Calculated properties

formula & symmetry & case & expt. & method & formation energy per atom [eV/atom] \\
\hline
rock salt strontium sulphide & Fm3̄m & - & formation enthalpy -452.7 kJ/mol (cubic, 298 K) & r2SCAN+rVV10 & -2.49 \\
SnLa₃Na₃Ge₂ & P6̄2m & - & - & r2SCAN & -0.59 \\
FeTiAs & Pnma & - & - & r2SCAN & -0.67 \\
Bi₂RbF₇ & R3̄m & - & - & r2SCAN & -2.67 \\
CaPtPb & P-62m & - & - & r2SCAN & -0.80 \\
CsBrF₂ & P4/mmm & - & - & r2SCAN & -1.87 \\
cesium trichlorochromate(II) & C2/c & - & - & r2SCAN+U+rVV10 & -1.80 \\
GaAgCs₂Br₆ & P4/mmm & - & - & HSEsol & -1.25 \\
In₅IrYb & P4/mmm & - & - & r2SCAN & -0.46 \\
Sc2MgGa2 & P4/mbm & - & - & PBE & -0.51 \\
potassium molybdate(VI) & C2/m & - & formation enthalpy -2.2178 eV/atom & r2SCAN & -2.28 \\
tavorite-type lithium nickel fluorosulfate & - & - & - & r2SCAN+U & -1.94 \\
Mn₂CaBaO₆ & P6̄2c & - & - & r2SCAN & -2.57 \\
PI5 & P63/mmc & - & - & HSE06+D3 & 0.17 \\
Co₂Ta & Fd3̄m & without spin polarization & - & r2SCAN & -0.04 \\
spinel manganese thiochromite & - & - & - & r2SCAN & -1.11 \\
HgBaO₂ & P6₃/mmc & - & - & r2SCANh & -1.73 \\
Yb3Mg3Al2Sn & P-62m & - & - & r2SCAN & -0.35 \\
NaGd3As2S2 & R-3m & - & - & r2SCAN+rVV10 & -1.92 \\
L-antimony(III) oxide fluoride & Pnma & - & - & r2SCAN & -1.91 \\
SrPdF4 & I4/mcm & - & - & PBE & -2.57 \\
AlCuNi₄Mn₂ & I4/mmm & - & - & r2SCAN & -0.30 \\
NbMn6Ir6 & Cmcm & - & - & r2SCAN & -0.43 \\
EuKS₂ & R3̄m & - & - & PBE & -1.63 \\